Simulation summary

Q: What does DFT-PBE give for half-Heusler NiSnU?
A: The enthalpy of formation is -0.18 eV per atom.

Q: What does DFT-r2SCAN give for Ca₄Ga₃ (space group P4/nmm)?
A: The enthalpy of formation is -0.39 eV per atom.

Task: estimate the DFT-r2SCAN result for Eu2AlGe2 (space group P4/mbm).
Answer: enthalpy of formation -0.64 eV per atom

Q: What does DFT-r2SCAN give for Re5Os3Pd4 (space group P3m1)?
A: The enthalpy of formation is -0.02 eV per atom.

Q: What does r²SCAN+rVV10 give for InNa₅S₄ (space group P2₁2₁2)?
A: The enthalpy of formation is -1.19 eV per atom.

Task: estimate the DFT-PBE result for ν-BDyO₃.
Answer: enthalpy of formation -3.09 eV per atom

Task: estimate the DFT-r2SCAN result for LaN₃W (space group C2/m).
Answer: enthalpy of formation -1.06 eV per atom

Q: What does r²SCAN+rVV10 give for Ag₂K₂Se₄Sn (space group P2/c)?
A: The enthalpy of formation is -0.75 eV per atom.

Task: estimate the DFT-r2SCAN result for CoGa₈Ta (space group Pm3̄m).
Answer: enthalpy of formation -0.12 eV per atom

Task: estimate the DFT-r2SCAN result for FeMnS₃Tl (space group Pmm2).
Answer: enthalpy of formation -0.69 eV per atom

Q: What does DFT-r2SCAN give for CoRhV₆ (space group Pm3̄)?
A: The enthalpy of formation is -0.25 eV per atom.

Task: estimate the r²SCAN+U result for CrF₆Ni (space group Pn3̄).
Answer: enthalpy of formation -2.51 eV per atom

Task: estimate the DFT-r2SCAN result for NbPdP8 (space group P-1).
Answer: enthalpy of formation -0.06 eV per atom

Task: estimate the r²SCAN+rVV10 result for Fe₂LiO₆Ru (space group R3).
Answer: enthalpy of formation -1.60 eV per atom

Q: What does DFT-r2SCAN give for AgLiO₂ (space group P4₂/mmc)?
A: The enthalpy of formation is -0.88 eV per atom.

Task: estimate the DFT-r2SCAN result for AlFeH₆Li (space group P6₃22).
Answer: enthalpy of formation -0.22 eV per atom